First-principles data

Compound; Space group; Method; Long-time d-shell moment in the paramagnet (maximum over sites) [μB]; max. instantaneous d moment [μB]; Quasiparticle mass renormalization
A15 Cr3Pt; -; PBEsol+DMFT; 0.551; 2.119; 1.579
BaSrCo4P8; P4/mmm; PBEsol+DMFT; 0.180; 1.356; 1.275
rhombohedral Ni3C; -; PBEsol+DMFT; 0.055; 1.051; 1.354
Co2Pd2Ni3; R3m; PBEsol+DMFT; 1.520; 1.853; 3.226